polar orthorhombic (Pca21) Hf0.5Zr0.5O2 with Ti on 6.25% of the cation sites, (111) film at +1% biaxial strain, one quasi-random Hf15Zr15Ti2O64 cell / r2SCAN+rVV10 / calculated density: 7.974 g/cm3 / effective polar phonon frequency: 287 1/cm
P42/nmc-phase Hf₀.₅Zr₀.₅O₂ whose cation sites are 12.5% La and whose O sites are 3.12% vacant, the vacancies compensating the dopant, clamped to the polar phase's (111) plane at +2% biaxial strain, in its own lowest orientation, one quasi-random Hf14Zr14La4O62 cell / r2SCAN+rVV10 (remark: the tetragonal cell is distorted, and is tetragonal only on average) / calculated density: 7.844 g/cm3 / effective polar phonon frequency: 225 1/cm
ZrO₂ (polar orthorhombic Pca2₁) doped with Al on 6.25% of the cation sublattice and charge-balanced by vacancies on 1.56% of O sites, (001) film at 0% biaxial strain, one quasi-random Zr30Al2O63 cell / r2SCAN+rVV10 / calculated density: 5.866 g/cm3 / effective polar phonon frequency: 275 1/cm
ZrO₂ (polar orthorhombic Pca2₁) doped with Sr on 3.12% of the cation sublattice and charge-balanced by vacancies on 1.56% of O sites, (001) film at -1% biaxial strain, one quasi-random Zr31SrO63 cell / r2SCAN+rVV10 / calculated density: 6.042 g/cm3 / effective polar phonon frequency: 310 1/cm
wurtzite Al0.75Sc0.25N with Hf on 18.8% of the cation sites and compensating vacancies on 6.25% of the cation sites, stress-free, one quasi-random Al24Sc12Hf9N48 cell / r2SCAN+rVV10 / calculated density: 5.112 g/cm3 / effective polar phonon frequency (⊥ c): 581 1/cm / ω_eff,∥ of the polar phonons (∥ c): 300 1/cm
solid Co(nbd)(C5H5), molecular crystal, space group C2/c, 8 formula units per primitive cell, an ordered model of a disordered crystal / rev-vdW-DF2 / calculated density: 1.601 g/cm3 / lattice parameter along the unique axis: 5.843 Å
ScSi in Cmcm, randomly distributed substitutional Sc on Si sites, 6.2 per 100 lattice sites, or 12% of the Si sites / DFT (PBEsol) / theoretical density: 3.39 g/cm3 / ΔV/V_0 vs. the defect-free crystal with equal site count (uncertainty ≥ 0.5 percentage points): 4.1 %
RuAl in Pm3̄m, randomly distributed substitutional Al on Ru sites, 11.8 per 100 lattice sites, or 24% of the Ru sites / DFT (PBEsol) / theoretical density: 6.73 g/cm3 / ΔV/V_0 vs. the defect-free crystal with equal site count (uncertainty ≥ 0.5 percentage points): 3.4 %
polar orthorhombic Hf₀.₅Zr₀.₅O₂ (space group 29) with a cation-site Ge fraction of 6.25%, (111) film at +1% biaxial strain, one quasi-random Hf15Zr15Ge2O64 cell / r2SCAN+rVV10 / calculated density: 8.016 g/cm3 / effective polar phonon frequency: 287 1/cm
wurtzite Al0.67Sc0.33N with Be on 6.25% of the cation sites and compensating vacancies on 2.08% of the N sites, stress-free, one quasi-random Al29Sc16Be3N47 cell / r2SCAN+rVV10 / calculated density: 3.315 g/cm3 / effective polar phonon frequency (⊥ c): 576 1/cm / ω_eff,∥ of the polar phonons (∥ c): 487 1/cm
wurtzite AlN with Zn on 12.5% of the cation sites and W on 4.17% of the cation sites, stress-free, one quasi-random Al40Zn6W2N48 cell / r2SCAN+rVV10 / calculated density: 4.056 g/cm3 / effective polar phonon frequency (⊥ c): 618 1/cm / ω_eff,∥ of the polar phonons (∥ c): 553 1/cm
tetragonal (P42/nmc) HfO2 with N on 3.12% of the anion sites and compensating vacancies on 1.56% of the O sites, clamped to the polar phase's (111) plane at 0% biaxial strain, in its own lowest orientation, Hf32O61N2 cell / r2SCAN+rVV10 (remark: the tetragonal cell is distorted, and is tetragonal only on average) / calculated density: 10.491 g/cm3 / effective polar phonon frequency: 216 1/cm
solid Sc(hfac)3, molecular crystal, space group P-3, 6 formula units per primitive cell, hypothetical packing copied from the Mo analogue / rev-vdW-DF2 / calculated density: 2.000 g/cm3 / lattice constant a: 18.509 Å / lattice constant c: 11.185 Å / wavenumber of the softest optical mode at Γ: 9 1/cm
monoclinic ZrO₂ (P21/c) alloyed with Ti at 6.25% of the metal sites, clamped to the polar phase's (001) plane at 0% biaxial strain, in its own lowest orientation, one quasi-random Zr30Ti2O64 cell / r2SCAN+rVV10 / calculated density: 5.809 g/cm3 / effective polar phonon frequency: 341 1/cm
polar o-Hf₀.₅Zr₀.₅O₂ co-doped with cation-site Gd (6.25%) and anion-site F (3.12%), stress-free, one quasi-random Hf15Zr15Gd2O62F2 cell / r2SCAN+rVV10 / calculated density: 8.227 g/cm3 / effective polar phonon frequency: 303 1/cm
crystalline W(C₂H₄)₂(CO)₄, molecular crystal, space group Aea2, 2 formula units per primitive cell / rev-vdW-DF2 / calculated density: 2.402 g/cm3 / smallest lattice constant: 6.304 Å / median of the three unit-cell edge lengths: 12.408 Å / length of the longest crystallographic axis: 12.447 Å / wavenumber of the softest optical mode at Γ: 18 1/cm
tetragonal polymorph of ZrO₂ (P42/nmc) with cerium replacing 6.25% of the host cations, clamped to the polar phase's (111) plane at +1% biaxial strain, in its own lowest orientation, one quasi-random Zr30Ce2O64 cell / r2SCAN+rVV10 / calculated density: 6.100 g/cm3 / effective polar phonon frequency: 196 1/cm
HfO₂ with the tetragonal P42/nmc structure, clamped to the polar phase's (101) plane at +3% biaxial strain, in its own lowest orientation / r2SCAN+rVV10 (remark: the tetragonal cell is distorted, and is tetragonal only on average) / calculated density: 10.371 g/cm3 / effective polar phonon frequency: 272 1/cm
NiSi in Pnma, antisite disorder, long-range order parameter 0.75, where 1 is ordered and 0 random / DFT (PBEsol) (remark: the lattice partly rebuilt itself on relaxing; a cell changed shape, which a film might not allow; not fully relaxed) / theoretical density: 6.06 g/cm3 / ΔV/V_0 vs. the defect-free crystal with equal site count (uncertainty ≥ 0.5 percentage points): 0.6 %
wurtzite AlN alloyed with Mg and Mo at 25% and 8.33% of the cation sites, respectively, stress-free, one quasi-random Al32Mg12Mo4N48 cell / r2SCAN+rVV10 / calculated density: 3.417 g/cm3
PtSi in Pnma, random distribution of silicon vacancies, 12.0 per 100 lattice sites, or 24% of the Si sites / DFT (PBEsol) (remark: the perfect host distorts too; a cell changed shape, which a film might not allow) / theoretical density: 13.0 g/cm3 / ΔV/V_0 vs. the defect-free crystal with equal site count (uncertainty ≥ 0.5 percentage points): -7.5 %
NbN (amorphous), without spin / r2SCAN meta-GGA (remark: not checked against measurements; a learned potential made the glass) / ρ_m: 7.47 g/cm3 / density of states at the Fermi level: 0.36 states/(eV atom)
amorphous Ru80Si20, melt-quenched / DFT (PBEsol) (remark: a learned potential made the glass) / mass per unit volume: 10.7 g/cm3
Mo in Im3̄m, random distribution of interstitial boron, 6.0 per 100 lattice sites / DFT (PBEsol) / theoretical density: 10.2 g/cm3 / ΔV/V_0 vs. the defect-free crystal with equal site count (uncertainty ≥ 0.5 percentage points): 3.8 %